DFT (PBE) gives cubic Ba2SnTiO6 (Fm-3m) a D_calc of 6.490 g/cm3, a mean nearest-neighbour distance of 2.186 Å, a length of lattice vector a of 8.192 Å and a shortest distance between tin and a neighbouring atom of 2.101 Å.

DFT (PBEsol) gives cubic Pb3GeSe4 (Pm-3m) a D_calc of 7.840 g/cm3, a mean nearest-neighbour distance of 2.990 Å, a length of lattice vector a of 5.981 Å and an average Pb-site bond length (6 nearest neighbors) of 2.990 Å.

r2SCAN meta-GGA predicts that trigonal Hg3Zn2CdS3Se3 (P31m) has a D_calc of 6.448 g/cm3, a mean nearest-neighbour distance of 2.458 Å, a length of lattice vector a of 7.187 Å, a lattice constant c of 6.782 Å and an average Hg-site bond length (4 nearest neighbors) of 2.588 Å.

DFT (PBE) gives rhombohedral NbRu11 (R32) a D_calc of 11.86 g/cm3, a mean nearest-neighbour distance of 2.649 Å, a length of lattice vector a of 4.742 Å, a lattice constant c of 25.99 Å and an average Nb-site bond length (12 nearest neighbors) of 2.724 Å.